DFT results

| crystal | system | functional | remark | result |
|---|---|---|---|---|
| adsorbate-free Ta (110) facet | W atom (in ClW; bonded to Cl, and to 4 Ta of the surface) of reacted WCl5 (split into ClW (on Ta) and 4 × Cl (on Ta)), at a coverage of 0.81/nm² | PBEsol ΔSCF on r2SCAN+rVV10 geometries | not checked against measurements; other products may be lower; less sure for a transition metal in a compound | core-level W 4f7/2 binding-energy shift (relative to W bonded to 6 F in gaseous WF6, after adding the adsorbate-free surface's work function) -9.73 eV |
| adsorbate-free Co (0001) facet | W atom (in F5W; bonded to 5 F, and to Co of the surface) of the adsorbed product of the step WF6 → WF5* + F*, at a coverage of 1.19/nm² | RPBE ΔSCF on r2SCAN+rVV10 geometries | not checked against measurements; the product may have lower forms; about the mean of a spin-split line; less sure for a transition metal in a compound | core-level W 4f7/2 binding-energy shift (relative to W bonded to 6 F in gaseous WF6, after adding the adsorbate-free surface's work function) -6.75 eV |
| hydroxylated monoclinic HfO2(-111) surface (2.3 terminal OH/nm², 2.3 bridging OH/nm²) | W atom (bonded to 4 N, and to O of the surface) of intact adsorbed W(NtBu)2(NMe2)2, at a coverage of 0.57/nm² | HSE06 ΔSCF on r2SCAN+rVV10 geometries | not checked against measurements; at best metastable, as a reacted form is lower; less sure for a transition metal in a compound | core-level W 4f7/2 binding-energy shift (relative to W bonded to 4 N in gaseous W(NtBu)2(NMe2)2) 0.33 eV |
| bare TiN(100) | W atom (bonded to O and 4 Cl, and to N of the surface) of intact adsorbed WOCl4, coverage 0.86 per nm² | PBEsol ΔSCF on r2SCAN+rVV10 geometries | not checked against measurements; less sure for a transition metal in a compound | core-level W 4f7/2 binding-energy shift (relative to W bonded to O and 4 Cl in gaseous WOCl4, after adding the adsorbate-free surface's work function) -6.62 eV |
| adsorbate-free Ir (111) facet | W atom (in F5W; bonded to 5 F, and to Ir of the surface) of the adsorbed product of the step WF6 → WF5* + F*, at a coverage of 0.98/nm² | RPBE ΔSCF on r2SCAN+rVV10 geometries | not checked against measurements; the product may have lower forms; less sure for a transition metal in a compound | core-level W 4f7/2 binding-energy shift (relative to W bonded to 6 F in gaseous WF6, after adding the adsorbate-free surface's work function) -5.80 eV |